Calculated properties

[PBEsol] Au6CdZrSe6 (R3), under 4 GPa pressure: cell parameter a = 7.167 Å, mass density = 10.68 g/cm³, mean nearest-neighbor separation = 2.583 Å, minimum distance from Zr to its nearest neighbors = 2.674 Å, d_max from Zr to its first coordination shell = 3.005 Å, relative volume variation = -14.80 %